According to r²SCAN+rVV10, the reaction Sb(CH3)3(g) → Sb(CH3)2* + CH3* (dissociative adsorption; Sb(CH3)2 goes to the As atom and CH3 to the Ga atom) at a threefold atom at the trench's edge and the dimer atom that it bears (bare Ga and bare As) on clean GaAs(001) beta2(2x4) (lateral cell area of 2.55 nm²) has a d(Sb–As) at the TS (bond formed) of 3.05 Å, a d(C–Ga) at the TS (bond formed) of 2.09 Å, a d(Sb–C) at the TS (bond cleaved) of 2.85 Å and a lower bound on the imaginary frequency of the transition state of 97 cm⁻¹.